Compound  Case  Theory  Remark  Change in the cell's dipole moment on adsorption (positive if its positive end points outward) [e Å]  Zero-point correction to the adsorption energy [eV]  Harmonic entropy of adsorption (250 °C, 1 bar) [J/(mol K)]
methylated amorphous SiO₂ as a model for SiOCH, with 2.8 Si–CH₃ nm⁻² and 1.4 OH nm⁻²  butyl(dimethylamino)dimethylsilane adsorbed, 1.45 nm² cell  r²SCAN+rVV10  one patch of a glass that a learned potential made; the slab may have a lower form  0.40  0.05  -213